Calculated properties

Compound  Symmetry  System  Method  Remark  Result
BaAg2IrF8  P2/m  -  r2SCAN  -  smallest first-neighbour distance of fluorine 1.950 Å; maximum first-shell bond length around fluorine 2.905 Å
CaF12Ni4Sr  C2/m, No. 12  -  HSE06  -  smallest first-neighbour distance of fluorine 1.989 Å; maximum first-shell bond length around fluorine 2.042 Å
CCl3F3Ge  C2/m, No. 12  -  HSE06+D3  -  smallest first-neighbour distance of fluorine 1.341 Å; maximum first-shell bond length around fluorine 1.345 Å
Hf2Ag2ZnF14  C2/m  -  r2SCAN  -  smallest first-neighbour distance of fluorine 1.978 Å; maximum first-shell bond length around fluorine 2.139 Å
AsFO  P2_1, No. 4  -  rev-vdW-DF2  -  smallest first-neighbour distance of fluorine 1.825 Å; maximum first-shell bond length around fluorine 1.825 Å
C4H12F4O2Se2Sn2  P-1, No. 2  under an applied pressure of 2 GPa  r2SCAN+D3(BJ)  doubtful: two programs disagree under rVV10  smallest first-neighbour distance of fluorine 2.042 Å
C28H20F4N6  P2_1/m, No. 11  under an applied pressure of 1.5 GPa  rVV10  doubtful  smallest first-neighbour distance of fluorine 1.362 Å; maximum first-shell bond length around fluorine 1.362 Å